DFT results

According to r²SCAN, tetragonal Ir6OsMn6 in I4mm has an E_f of -0.39 eV per atom. At the HSEsol level, Li2SrSiS4 in I-42m shows an E_f of -1.54 eV per atom. According to r²SCAN, orthorhombic MoTaC in Pca2_1 has a magnetic moment of 0.00 μB per atom. At the PBE level, orthorhombic TiBaLi2Se4 in Fddd (no spin) shows a ρ_calc of 3.93 g/cm³ and a cohesive energy (E_coh) of 4.00 eV per atom. At the r²SCAN+rVV10 level, KGe3NbO9 in P-6c2 shows an E_f of -2.17 eV per atom. At the PBEsol level, monoclinic ThHgF6 in P2_1/m shows an atomic volume of 13.4 A^3/atom. According to r²SCAN, monoclinic Fe2Zr3H9 in P2/m has an E_f of -0.31 eV per atom. At the r²SCAN level, trigonal NiTeSe in P3m1 shows an E_f of -0.27 eV per atom. According to PBEsol+DMFT at 600 K with U = 5.7 eV, paramagnetic, rhombohedral AlCrB2O6 in R-3 (u: 5.7, double counting: following, kelvin: 600) has a band gap of the paramagnetic state from DMFT of 3.0 eV, a largest long-time local moment (z component, paramagnetic DMFT) of 3.0 Bohr magnetons and a largest instantaneous local magnetic moment along one axis from DMFT of 3.11 Bohr magnetons. At the r²SCAN level, cubic CuCo3Ti4 in Im-3m shows a magnetic moment of 0.21 μB per atom. At the GW (G₀W₀@r²SCAN) level, half-Heusler HfIrSb in F-43m (start: r²SCAN) shows a computed bandgap energy of 1.50 eV. According to r²SCAN, tetragonal TlRuCe in P4/nmm has an E_f of -0.41 eV per atom.